Simulation summary

Calculations on the reaction Si-O + HBr → Si-Br + H-O of one molecule with one Si-O bond in OSG (SiCOH) with two methyl groups per three Si atoms (modeled as Si27C18O45H54) (at one 1.64 Å bond picked for a low product, with the attacked Si bonded to 3 O and 1 C, and the leaving O to 2 Si at an angle of 134° to the bond, in the product) with r2SCAN+rVV10 (remark: the glass is a bond-switching model) yield a Si–O distance (attacked atom to leaving atom) of 4.09 Å, a distance between the attacked Si and the Br of the molecule of 2.26 Å, a distance d(Br–H) between the molecule's Br and the H being transferred of 2.67 Å and a distance between the leaving-group oxygen and the transferring hydrogen of 0.97 Å.
With r2SCAN+rVV10, we obtain for yttrium-doped wurtzite Zn0.67Mg0.33O (4.17% of the cation sites) with 2.08% compensating cation vacancies (zero external stress, random alloy modelled by one Zn29Mg16Y2O48 SQS) (remark: not checked against measurements) a thickness-mode electromechanical coupling coefficient kt² of 17.3 %.